Computed values

Cu<sub>2</sub>CrS<sub>4</sub> (P-42m, no. 111), -2% (001) biaxial strain by rVV10 => lowest zone-centre optic mode frequency (negative when imaginary) 90.21 cm-1